Formula	Symmetry	System	Theory	Remark	Specific surface energy [J/m2]
CaHgBr2	R-3m	(11-20) face, film 18.7 angstroms in thickness	LDA	doubtful: it includes the strain energy of another functional's geometry	0.22
LaAgSb2	P4/nmm	(100) surface, 8.8 Å film	MACE-MPA-0 (machine-learned potential)	-	0.77
KGeTe3	P-1	(001) face, film 6.5 angstroms in thickness	N12	doubtful: it includes the strain energy of another functional's geometry	0.18
Mo2AsS2	P21/m	(010) surface, 7.9 Å film	PBEsol	-	1.46